First-principles data

Within rVV10, Bi substituting for Se (site 1 of 2) in Mo2VSe2Te4 (P3m1) (1 in 8) (remark: doubtful) is found to have a substitutional energy of 1.58 eV.

Lu_La in orthorhombic LaNaC₂O₆ (Pmc2₁, no. 26) (sublattice concentration 1/4) was studied in DD-r2SCANH, where its theoretical widest DOS gap near the Fermi level EF equals 8.695 eV and its theoretical energy separation between the highest filled and lowest empty states equals 8.695 eV.

cubic RhKCs₂F₆ (Fm3̄m, no. 225) was studied in SevenNet-l3i5 (machine-learned potential), where its average volume per atom equals 19.7 Å³/atom.

Al substituting for Si in CaMnRuSi2 (I-4m2) (1 in 10) was studied in PET-OMat-S (machine-learned potential), where its substitutional energy equals 1.04 eV.

Cr_Rh in hexagonal Rh₃W (P6₃/mmc, no. 194) (sublattice concentration 1/18) was studied in DFT (PBEsol), where its substitutional energy equals 0.51 eV.

A (112̄0)-oriented surface of trigonal Al₂SrH₂ (P3̄m1, no. 164) (6.8 Å thin film) was studied in vdW-DF2, where its E_vac − EF equals 3.93 eV.

Within r2SCAN+D3(BJ), trigonal Al₂Nb₅TiC₄ (P3m1, no. 156) is found to have an electronic DOS in a window of about ±0.4 eV centered on the Fermi energy of 0.297 states/eV per atom.

Within DFT-LDA, a (100)-oriented surface of WLi₂O₄(IV) (9.8 Å thin film) is found to have an ionisation energy of 6.07 eV.

A (100)-oriented surface of tetragonal Cu₄Co₃ (I4mm, no. 107) (3.7 Å thin film) was studied in DFT (PBEsol) (remark: doubtful), where its spin polarization ratio near the Fermi energy equals -60.68 %.

V_In⁰ in orthorhombic InAuTe₂ (Pbcn, no. 60) (32 atoms per supercell, pure elements as reference) was studied in HSE06+D3(BJ) (remark: doubtful: it includes the strain energy of another functional's geometry), where its formation energy equals 3.56 eV.

4H-RuBaO₃ (P6₃/mmc, no. 194) was studied in DFT (PBEsol), where its electronic DOS in a window of about ±0.4 eV centered on the Fermi energy equals 0.612 states/eV per atom.

rhombohedral SnAu₂Sb (R3̄m, no. 166) was studied in r2SCAN meta-GGA, where its average volume per atom equals 23.1 Å³/atom.

Within DFT (PBEsol), the (110) surface of FeCr2Se4 (C2/m) (17.0 Å film) is found to have a mean nearest-neighbour distance of 2.395 Å, a film thickness (nucleus to nucleus) of 16.02 Å and a shortest nearest-neighbor distance of 2.341 Å.

Within MS-B86bl, rhombohedral Cu₂Ni₃Ru₂ (R3̄m, no. 166) is found to have an electronic DOS in a window of about ±0.4 eV centered on the Fermi energy of 0.990 states/eV per atom, a spin polarization ratio near the Fermi energy of -35.47 % and a largest single-site spin moment (m_max) of 0.739 Bohr magnetons.

Within DFT (PBEsol), tetragonal In₂CdO₄ (I4₁/amd, no. 141) is found to have a lattice constant a of 6.499 Å and a lattice parameter c of 9.189 Å.

Within HSE06 hybrid DFT, the (11-20) surface of Ti4AlSiC2 (P-6m2) (6.1 Å film) is found to have an electronic DOS in a window of about ±0.2 eV centered on the Fermi energy of 0.427 states/eV per atom.

rhombohedral Ni₃PdCo (R3m, no. 160) was studied in DFT (PBEsol), where its electronic DOS in a window of about ±0.2 eV centered on the Fermi energy equals 1.318 states/eV per atom, its spin polarization ratio near the Fermi energy equals -72.32 %, its shear modulus (VRH average) equals 99.92 GPa, its aggregate Young's modulus Y (VRH) equals 260.8 GPa, its elastic stiffness c11 equals 390.9 GPa and its elastic stiffness c12 equals 155.4 GPa.

The (001) surface of rock-salt InSe (Fm-3m) (11.6 Å film) was studied in r2SCAN+SOC, where its electronic DOS in a window of about ±0.2 eV centered on the Fermi energy equals 0.397 states/eV per atom.

AgCu3In (P-1) was studied in N12, where its electronic DOS in a window of about ±0.2 eV centered on the Fermi energy equals 0.270 states/eV per atom.

A (100) thin film of NiCo₂Ta (approximately 9 Å thick) was studied in HSE06 hybrid DFT (remark: doubtful), where its E_vac − EF equals 4.19 eV.

Within DFT (PBEsol), a (001)-oriented surface of monoclinic V₂Ti₃N₄ (C2/m, no. 12) (12.4 Å thin film) is found to have an E_vac − EF of 3.82 eV.

Within HISS, Ge substituting for Al in BaZn3Al4 (P4/mmm) (1 in 16) is found to have an electronic DOS in a window of about ±0.4 eV centered on the Fermi energy of 0.267 states/eV per atom.

A (100)-oriented surface of tetragonal Ir₂USi₂ (P4/nmm, no. 129) (4.1 Å thin film) was studied in DFT (PBEsol) (remark: not the ground state), where its magnetic moment equals 0.35 μ_B/atom.

Within HSE06 hybrid DFT, Pd substituting for Pt (10-fold site) in YScPt2 (P21/m) (1 in 16) is found to have an electronic DOS in a window of about ±0.4 eV centered on the Fermi energy of 0.434 states/eV per atom.